a (11-20)-oriented La2PdNiSb2 surface in P-6m2 (t_film = 6.7 Å) was studied in PET-OMat-S (machine-learned potential), where its γ_surf equals 1.01 J/m2.
Within HSE06, the (11-20) surface of Sr2NH in R-3m (13.2 Å film) is found to have an E_vac − E_VBM of 2.79 eV.
Au3In2Bi2 in C2/m was studied in r2SCAN+D3(BJ)+SOC (remark: doubtful: it includes the strain energy of another functional's geometry), where its formation energy per atom equals -0.03 eV/atom.
Within r²SCAN, germanium incorporated on the silicon sublattice in WRu3Si2 in P4/mmm (5.56% Ge doping) is found to have a lattice constant a of 2.869 Å, a cell length c of 9.568 Å, a doped-site bond distance d_avg, averaged over the 8 nearest neighbours of 2.520 Å and a per-atom volume change ΔV/V0 of 0.350 %.
Within BLYP, a neutral missing palladium atom in a sheet of PdSeO3 (40 atoms per supercell) is found to have an E_vac − EF of 5.38 eV.
Within optB86b-vdW, bismuth incorporated on the tantalum sublattice (next to 3 Se and 3 Te) in TaWSe3Te in P3m1 (1 out of 8) (remark: doubtful: the cells may differ in a second way, such as a distortion that only some of them made, so their differences needn't come from the stated change) is found to have an electronic DOS in a window of about ±0.4 eV centered on the Fermi energy of 0.355 states/eV per atom.
TiMnRuSn in F-43m was studied in PBEsol, where its mean atomic volume equals 14.5 A^3/atom.
A freestanding sheet of BiIn3Te6 in P21/m (1-layer slab) was studied in LDA (remark: doubtful: it includes the strain energy of another functional's geometry), where its formation energy per atom equals -0.17 eV/atom.
Within PET-OMat-S (machine-learned potential), SrRh5P2 in Immm is found to have a shear modulus (VRH average) of 60.12 GPa, a Young's modulus E in the Hill approximation of 159.1 GPa, a polycrystalline Poisson's ratio ν (Hill average) of 0.323, a longitudinal sound speed in the polycrystalline material of 5.179 km s⁻¹, a transverse elastic wave velocity in the polycrystal of 2.648 km s⁻¹ and a θD from the mean sound velocity of 349.9 K.
Within HSE06, the (110) surface of GeSi2 in I41/amd (9.6 Å film, hydrogen-capped) is found to have a theoretical min. direct gap of 1.915 eV.
a (11-20)-oriented La5As4Bi surface in R-3m (t_film = 4.4 Å) was studied in HSE06, where its E_vac − E_CBM equals 2.57 eV.
Within r²SCAN, Sn substituting for W in WAs2 in C2/m (16.7% Sn) is found to have a lattice constant a of 9.320 Å, a lattice parameter b of 3.492 Å, a cell length c of 7.722 Å, a doped-site bond distance d_avg, averaged over the 11 nearest neighbours of 2.984 Å and a per-atom volume change ΔV/V0 of 5.726 %.